Calculated properties

Pt2NiZn (No. 139), (100) surface, t_film = 5.8 Å; TM; net spin moment 0.25 μB per atom
Mn2CoZn, (110) slab, approx. thickness 8 Å, Hg instead of the outermost Zn; PBEsol (remark: doubtful); net spin moment 0.91 μB per atom
Mg2NdSi2 (No. 123); r²SCAN; net spin moment 0.69 μB per atom
TiRuFeAl (F-43m); PBEsol; net spin moment 0.19 μB per atom
Ti3MoCo2, (101) slab, approximately 9 Å thick, {310} in cubic notation, with ruthenium replacing the outermost cobalt; r²SCAN; net spin moment 0.23 μB per atom
Sr2Ca2FePtO8 (No. 38); PBEsol; net spin moment 0.28 μB per atom
TaRhCoZn (No. 216), (110) surface, t_film = 4.2 Å; optPBE-vdW; net spin moment 0.00 μB per atom
PuAs (Fm-3m); rMS-RPBEl; net spin moment 2.49 μB per atom [measured: saturation moment per atom 0.175 μB]
FeTa2O6 (No. 12); r²SCAN; net spin moment 0.44 μB per atom
Co2AgAl (P3m1), (11-20) surface, 4.0 Å film; r2SCAN+rVV10; net spin moment 0.99 μB per atom
UBiTe (P4/nmm), (101) surface, 7.8 Å film; PBEsol; net spin moment 0.92 μB per atom
PdNi4 (I4/mmm), (110) surface, 9.0 Å film; PBEsol; net spin moment 0.63 μB per atom